| Crystal | Symmetry | System | experimental value | Theory | Remark | Result |
|---|---|---|---|---|---|---|
| Ir2GeSb | P21/m, #11 | - | - | DFT-r2SCAN | - | volume 17.3 Å³/atom |
| FeGe | P4/mmm | (212) surface | - | DFT-r2SCAN | perhaps lowered by a distortion | surface energy 0.32 J/m2 |
| Ni11Ru11Al20Te2 | P-4m2, #115 | - | - | DFT-r2SCAN | - | density 7.45 g/cm³; energy above competing phases 137 meV/atom; cohesive energy 5.07 eV/atom; states at Fermi level 0.30 per eV per atom |
| Na2BiSbO6 | R3, #146 | - | - | DFT-r2SCAN | - | bulk modulus 75 GPa |
| LiIn2AsSe2 | I-4m2 | (001) surface | - | r2SCAN+rVV10 | may be polar | surface energy 1.02 J/m2 |
| Ba5NiBi2 | Pbam, #55 | - | - | DFT-r2SCAN | the magnetic order is undecided | largest atomic moment 0.13 μB; magnetisation 0.03 T; size of the spin polarisation at Fermi level 48 % |
| ThRu2Si2 | I4/mmm, #139 | - | - | DFT-r2SCAN | - | spin polarisation of the current, negative for the minority spin 0.00 %; lowest plasma frequency of any direction 3.59 eV; highest plasma frequency of any direction 5.93 eV; resistivity times mean free path 14.3 10⁻¹⁶ Ω m²; resistivity times mean free path, along the best axis 9.0 10⁻¹⁶ Ω m²; resistivity times mean free path, along the worst axis 20.2 10⁻¹⁶ Ω m² |
| Re5Al8 | I4/mmm, #139 | - | - | DFT-r2SCAN | the magnetic order is undecided | largest atomic moment 0.42 μB; magnetisation 0.06 T; size of the spin polarisation at Fermi level 5 %; lead of parallel spins over the best other order 2 meV per magnetic atom |
| cubic lutetium digermanate | - | Cu at an interstitial site | - | the study of a defect (r2SCAN, against HSE06's band edges, with one trapped carrier's self-interaction removed) | - | defect's formation energy in mid-gap, under the growth that favours it 3.73 eV; mid-gap cost of interstitial Cu from its element 3.73 eV |
| VFeRuAl | F-43m, #216 | temperature: 300 | - | Boltzmann equation in PET-MAD, on a structure that the potential relaxed and DFT didn't | - | mean width of the phonons, as a share of their frequency, at 300 K by the Boltzmann equation in a learned potential 0.31 %; share of the lattice thermal conductivity that is tunnelling between modes at 300 K by the Boltzmann equation in a learned potential 0.29 %; share of the heat-carrying phonons' scattering that is by four-phonon collisions at 300 K by the Boltzmann equation in a learned potential 4.3 %; free path beyond which half of the heat is carried at 300 K by the Boltzmann equation in a learned potential 68.0 nm |
| Hg5Ga2Se8 | I-4m2, #119 | - | - | DFT-HSE06 | - | net moment 0.00 μB/atom |
| calcium iridate | Cmcm, #63 | - | - | DFT-r2SCAN | - | density 8.24 g/cm³; energy above competing phases -2 meV/atom; cohesive energy 5.45 eV/atom |
| HgTiTeO6 | R3 | - | - | DFT-r2SCAN | - | shear modulus 86 GPa; Young's modulus 217 GPa |
| Bi3Sb5O12 | I-43m | - | - | r2SCAN+rVV10 | - | energy of formation -1.41 eV/atom |
| HfTaN2 | P63/mmc, #194 | (10-13) face | - | DFT-r2SCAN | - | surface energy 1.63 J/m2 |
| KRu2Ge5 | I4/mcm, #140 | - | - | DFT-r2SCAN | - | net moment 0.00 μB/atom |
| magnesium orthophosphate | Cmce, #64 | ion: Cu, by: interstitial, directions: 1 | - | HSE06 (on a learned potential's structures, which DFT didn't relax again where its forces were small, with any size correction from that potential's own relaxations, and in HSE06's lattice) | - | migration barrier for interstitial Cu along the easiest path, by HSE06 1.89 eV |
| CsLaPd4Si4 | P4/mmm, #123 | - | - | DFT-r2SCAN | - | energy of formation -0.61 eV/atom |
| CaCu3Ga | I4mm, #107 | (105) face | - | DFT-PBEsol | - | surface energy 1.06 J/m2 |
| Cu2ZnTiO4 | C2/m, #12 | - | - | DFT-r2SCAN | - | density 5.49 g/cm³; cohesive energy 4.97 eV/atom |
| Lu3YO6 | R3 | - | - | DFT-r2SCAN | - | net moment 0.00 μB/atom |
| Co3RuAl4 | Im-3m, #229 | - | - | DFT-r2SCAN | - | root-mean-square Fermi velocity 6.71 10⁵ m/s; plasma frequency along a 4.64 eV; plasma frequency along b 4.64 eV; plasma frequency along c 4.64 eV |
| sodium bromide | F-43m, #216 | - | NaBr (Fm-3m): cohesive energy 3.05 eV per atom (from formation heats); NaBr (NaCl structure, Fm-3m): density 3.2 g/cm³ | r2SCAN+rVV10 | - | density 2.50 g/cm³; energy above competing phases 129 meV/atom; cohesive energy 2.98 eV/atom |
| TlTi4V2O4N4 | P21/m, #11 | non-spin-polarized | - | DFT-r2SCAN | - | energy of formation -2.10 eV/atom |